[r²SCAN] Fr2Ag3Cl5 (space group C2/m): minimum optical phonon frequency ω_min at the Γ point (imaginary modes negative) = -40.64 cm^-1
[PET-OMat-S (machine-learned potential)] NiZnGa (space group Amm2): minimum optical phonon frequency ω_min at the Γ point (imaginary modes negative) = 56.67 cm^-1
[PET-MAD-S 1.6 (machine-learned potential)] Cu3AsS4 (space group P-43m), +2% (111) biaxial strain: minimum optical phonon frequency ω_min at the Γ point (imaginary modes negative) = 82.73 cm^-1
[LDA] A-type Y2O3 (space group P-3m1): minimum optical phonon frequency ω_min at the Γ point (imaginary modes negative) = 145.3 cm^-1, one-third of the trace of the high-frequency dielectric tensor = 4.498, directionally averaged long-wavelength refractive index = 2.121, extraordinary minus ordinary refractive index = -0.041 [measured: Y2O3 (Ia-3): electronic permittivity 3.64; Y2O3 (cubic, Ia-3): refractive index 1.859 (ceramic, at 4000 nm)]
[PET-OMat-S (machine-learned potential)] Ba2PdCuAl6 (space group R-3m): minimum optical phonon frequency ω_min at the Γ point (imaginary modes negative) = 48.36 cm^-1
[PBEsol] BaCaHf2O6 (space group Imm2): minimum optical phonon frequency ω_min at the Γ point (imaginary modes negative) = -65.13 cm^-1, one-third of the trace of the high-frequency dielectric tensor = 4.632, directionally averaged long-wavelength refractive index = 2.152
[PET-OMat-S+D3(BJ) (machine-learned potential)] InGaTe2 (space group P3m1): minimum optical phonon frequency ω_min at the Γ point (imaginary modes negative) = 19.85 cm^-1
[LDA] GaS (space group R-3m): minimum optical phonon frequency ω_min at the Γ point (imaginary modes negative) = 73.09 cm^-1
[r²SCAN] wolframite-type NiMoO4 (space group P2/c), -1.2% uniaxial strain parallel to [100] (remark: not the ground state): minimum optical phonon frequency ω_min at the Γ point (imaginary modes negative) = 108.2 cm^-1
[PBEsol] LaInSe2 (space group R-3m): minimum optical phonon frequency ω_min at the Γ point (imaginary modes negative) = 49.63 cm^-1, one-third of the trace of the high-frequency dielectric tensor = 9.263, mean κ_lat (T = 300 K) = 0.939 W/m·K, κ_ph(300 K) perpendicular to the c axis = 1.045 W/m·K, phonon thermal conductivity along the c-axis at 300 K = 0.725 W/m·K, directionally averaged lattice thermal conductivity at 300 K without isotope scattering = 0.943 W/m·K
[PET-OMAD-S (machine-learned potential)] CuIn2AsS2 (space group I-4m2): minimum optical phonon frequency ω_min at the Γ point (imaginary modes negative) = 40.18 cm^-1, mean κ_lat (T = 300 K) = 6.841 W/m·K, κ_ph(300 K) perpendicular to the c axis = 8.015 W/m·K, phonon thermal conductivity along the c-axis at 300 K = 4.495 W/m·K, directionally averaged lattice thermal conductivity at 300 K without isotope scattering = 6.860 W/m·K
[PBEsol] In2AlGaS4 (space group I-42m): minimum optical phonon frequency ω_min at the Γ point (imaginary modes negative) = 45.01 cm^-1